Simulation summary

Task: estimate the r²SCAN result for CoIrSi [P4/nmm].
Answer: interband imaginary permittivity ε″ at 0.5 eV 25, interband imaginary permittivity ε″ at 0.75 eV 26, interband imaginary permittivity ε″ at 1 eV 27, interband imaginary permittivity ε″ at 1.25 eV 24, interband imaginary permittivity ε″ at 1.5 eV 25 and interband imaginary permittivity ε″ at 2 eV 25

Task: estimate the r²SCAN result for Mg3Ni2Si4 [No. 12].
Answer: interband imaginary permittivity ε″ at 0.5 eV 69, interband imaginary permittivity ε″ at 0.75 eV 42, interband imaginary permittivity ε″ at 1 eV 27, interband imaginary permittivity ε″ at 1.25 eV 17, interband imaginary permittivity ε″ at 1.5 eV 14 and interband imaginary permittivity ε″ at 2 eV 16

Q: What does r²SCAN give for SrYGa3 [No. 63]?
A: The interband imaginary permittivity ε″ at 0.5 eV is 22, the interband imaginary permittivity ε″ at 0.75 eV is 16, the interband imaginary permittivity ε″ at 1 eV is 24, the interband imaginary permittivity ε″ at 1.25 eV is 23, the interband imaginary permittivity ε″ at 1.5 eV is 18 and the interband imaginary permittivity ε″ at 2 eV is 18.

Task: estimate the r²SCAN result for CaNiGe [No. 14].
Answer: interband imaginary permittivity ε″ at 3 eV 8.7 and interband imaginary permittivity ε″ at 5 eV 6.5

Q: What does r²SCAN give for ZrPt3 [No. 194]?
A: The interband imaginary permittivity ε″ at 0.5 eV is 19, the interband imaginary permittivity ε″ at 0.75 eV is 25, the interband imaginary permittivity ε″ at 1 eV is 26, the interband imaginary permittivity ε″ at 1.25 eV is 26, the interband imaginary permittivity ε″ at 1.5 eV is 37 and the interband imaginary permittivity ε″ at 2 eV is 34.

Q: What does r²SCAN give for Sr2Mg3GaSn4 [P-4m2]?
A: The interband imaginary permittivity ε″ at 0.5 eV is 25, the interband imaginary permittivity ε″ at 0.75 eV is 9.0, the interband imaginary permittivity ε″ at 1 eV is 11, the interband imaginary permittivity ε″ at 1.25 eV is 12, the interband imaginary permittivity ε″ at 1.5 eV is 14 and the interband imaginary permittivity ε″ at 2 eV is 20.

Q: What does r²SCAN give for Ti4Ir3Cu [No. 69]?
A: The interband imaginary permittivity ε″ at 3 eV is 19 and the interband imaginary permittivity ε″ at 5 eV is 14.

Q: What does r²SCAN give for Nb5IrPt4 [No. 123]?
A: The interband imaginary permittivity ε″ at 3 eV is 18 and the interband imaginary permittivity ε″ at 5 eV is 14.

Q: What does r²SCAN give for PtGaO2 [No. 166]?
A: The interband imaginary permittivity ε″ at 0.5 eV is 12, the interband imaginary permittivity ε″ at 0.75 eV is 9.1, the interband imaginary permittivity ε″ at 1 eV is 6.8, the interband imaginary permittivity ε″ at 1.25 eV is 5.3, the interband imaginary permittivity ε″ at 1.5 eV is 4.3 and the interband imaginary permittivity ε″ at 2 eV is 3.5.

Task: estimate the r²SCAN result for Sr2AgSn2 [No. 12].
Answer: interband imaginary permittivity ε″ at 0.5 eV 11, interband imaginary permittivity ε″ at 0.75 eV 8.9, interband imaginary permittivity ε″ at 1 eV 9.0, interband imaginary permittivity ε″ at 1.25 eV 11, interband imaginary permittivity ε″ at 1.5 eV 14 and interband imaginary permittivity ε″ at 2 eV 18

Q: What does r²SCAN give for NbVW14 [Cmmm]?
A: The interband imaginary permittivity ε″ at 0.5 eV is 22, the interband imaginary permittivity ε″ at 0.75 eV is 23, the interband imaginary permittivity ε″ at 1 eV is 29, the interband imaginary permittivity ε″ at 1.25 eV is 31, the interband imaginary permittivity ε″ at 1.5 eV is 30 and the interband imaginary permittivity ε″ at 2 eV is 25.

Task: estimate the r²SCAN result for MnFe2Ir [P4/mmm].
Answer: interband imaginary permittivity ε″ at 0.5 eV 25, interband imaginary permittivity ε″ at 0.75 eV 33, interband imaginary permittivity ε″ at 1 eV 37, interband imaginary permittivity ε″ at 1.25 eV 36, interband imaginary permittivity ε″ at 1.5 eV 39 and interband imaginary permittivity ε″ at 2 eV 49

Q: What does r²SCAN give for ZrAlSb2 [No. 38]?
A: The interband imaginary permittivity ε″ at 3 eV is 21 and the interband imaginary permittivity ε″ at 5 eV is 12.

Task: estimate the r2SCAN+rVV10 result for WMo3Te2Se4S2 [No. 156].
Answer: interband imaginary permittivity ε″ at 0.5 eV 0.02, interband imaginary permittivity ε″ at 0.75 eV 0.08, interband imaginary permittivity ε″ at 1 eV 0.43, interband imaginary permittivity ε″ at 1.25 eV 2.0, interband imaginary permittivity ε″ at 1.5 eV 4.3 and interband imaginary permittivity ε″ at 2 eV 9.3

Q: What does r²SCAN give for YCu3Si2 [No. 12]?
A: The interband imaginary permittivity ε″ at 0.5 eV is 77, the interband imaginary permittivity ε″ at 0.75 eV is 43, the interband imaginary permittivity ε″ at 1 eV is 33, the interband imaginary permittivity ε″ at 1.25 eV is 20, the interband imaginary permittivity ε″ at 1.5 eV is 17 and the interband imaginary permittivity ε″ at 2 eV is 12.

Q: What does r²SCAN give for Ba4AgBi3O12 [No. 229]?
A: The interband imaginary permittivity ε″ at 3 eV is 4.4 and the interband imaginary permittivity ε″ at 5 eV is 1.3.